{"formula": "Mo–In pair (neutral atoms, isolated)", "case": "lowest electronic state found, spin-unrestricted", "xc": "scalar-relativistic Hartree-Fock", "remark": "unlike r2SCAN's", "net number of unpaired spins (0.35 Å apart)": 5, "net number of unpaired spins (0.45 Å apart)": 5, "net number of unpaired spins (0.7 Å apart)": 3, "net number of unpaired spins (0.8 Å apart)": 3, "net number of unpaired spins (0.9 Å apart)": 3, "net number of unpaired spins (1 Å apart)": 3}
{"formula": "an isolated pair of neutral Zn and Sr atoms", "case": "lowest electronic state found, spin-unrestricted", "xc": "scalar-relativistic r2SCAN", "net number of unpaired spins (1.2 Å apart)": 2, "net number of unpaired spins (1.3 Å apart)": 2, "net number of unpaired spins (1.4 Å apart)": 2, "net number of unpaired spins (1.5 Å apart)": 2, "net number of unpaired spins (1.6 Å apart)": 2, "net number of unpaired spins (1.8 Å apart)": 2}
{"formula": "Na–S pair (neutral atoms, isolated)", "case": "lowest electronic state found, spin-unrestricted", "xc": "scalar-relativistic LDA", "remark": "unlike r2SCAN's", "net number of unpaired spins (0.2 Å apart)": 3}
{"formula": "Zr–Sn pair (neutral atoms, isolated)", "case": "lowest electronic state found, spin-unrestricted", "xc": "scalar-relativistic r2SCAN", "remark": "spin-contaminated, so the true ground state's may differ", "net number of unpaired spins (0.45 Å apart)": 0.00}
{"formula": "Ar–Tc pair (neutral atoms, isolated)", "case": "lowest electronic state found, spin-unrestricted", "xc": "scalar-relativistic r2SCAN", "net number of unpaired spins (0.25 Å apart)": 3, "net number of unpaired spins (0.3 Å apart)": 5, "net number of unpaired spins (0.35 Å apart)": 3, "net number of unpaired spins (0.4 Å apart)": 3, "net number of unpaired spins (0.45 Å apart)": 1, "net number of unpaired spins (0.5 Å apart)": 1}
{"formula": "an isolated pair of neutral B and Te atoms", "case": "lowest electronic state found, spin-unrestricted", "xc": "scalar-relativistic r2SCAN", "net number of unpaired spins (1 Å apart)": 1, "net number of unpaired spins (1.1 Å apart)": 1, "net number of unpaired spins (1.2 Å apart)": 1, "net number of unpaired spins (1.3 Å apart)": 1, "net number of unpaired spins (1.4 Å apart)": 1, "net number of unpaired spins (1.5 Å apart)": 1}
{"formula": "Rh–Ag pair (neutral atoms, isolated)", "case": "lowest electronic state found, spin-unrestricted", "xc": "scalar-relativistic r2SCAN", "remark": "spin-contaminated, so the true ground state's may differ", "net number of unpaired spins (0.6 Å apart)": 0.00, "net number of unpaired spins (1.2 Å apart)": 2}
{"formula": "Ru–Pb pair (neutral atoms, isolated)", "case": "lowest electronic state found, spin-unrestricted", "xc": "scalar-relativistic PBE0", "remark": "unlike r2SCAN's", "net number of unpaired spins (0.5 Å apart)": 2, "net number of unpaired spins (1 Å apart)": 0.00}